First-principles data

| Formula | Space group | Functional | Remark | Net magnetic moment [μB/atom] |
|---|---|---|---|---|
| umangite (Cu3Se2) | - | DFT (r2SCAN) | the magnetic order is undecided | 0.11 |
| Y3GaPI | P3m1 | DFT (r2SCAN) | the magnetic order is undecided | 0.05 |
| CaLuRh2 | #225 | DFT (r2SCAN) | - | 0.00 |
| LiDySe2 | #166 | DFT (r2SCAN) | 4f moments left out | 0.00 |
| Ca2LaSiN | #123 | r2SCAN+rVV10 | - | 0.00 |
| Nb5NiSn3 | #193 | DFT (r2SCAN) | the magnetic order is undecided | 0.09 |
| AlAsO4 (aluminium arsenate) | #65 | r2SCAN+rVV10 | - | 0.00 |
| CuGaCl4 | P-42c | DFT (r2SCAN) | - | 0.00 |
| NaCaScBr6 | #43 | r2SCAN+rVV10 | - | 0.00 |
| monoclinic lead(II) phosphate | #15 | vdW-DF3-opt2 | - | 0.00 |
| YbAu2 | #139 | r2SCAN+rVV10 | - | 0.00 |
| AgBiSCl2 | #63 | vdW-DF3-opt2 | - | 0.00 |
| Tb2LuPt | #62 | DFT (r2SCAN) | 4f moments left out; the magnetic order is undecided | 0.26 |
| 3R-tantalum diselenide | - | rev-vdW-DF2 | - | 0.00 |
| TbRu2Ge2 | I4/mmm | DFT (r2SCAN) | 4f moments left out | 0.00 |
| AlRh2V3O12 | #63 | DFT (LDA) | - | 0.00 |